Simulation summary

LaYIn2 (Pmmm, #47) / DFT (r2SCAN) / magnetic moment 0.00 μB/atom
CsCePdCl6 (C2) / r2SCAN+U / volume 34.1 Å³/atom
Ga2Te2Se (Cc) / r2SCAN+rVV10 / elastic constant (C46) 1.3 GPa
Ag2MgGeS4 (I-4, #82) / DFT (r2SCAN) / shear modulus 16.3 GPa / Young's modulus 44.9 GPa / Poisson ratio 0.38 / density 4.09 g/cm³ / hydrostatic bulk modulus 60.5 GPa / universal anisotropy index 0.75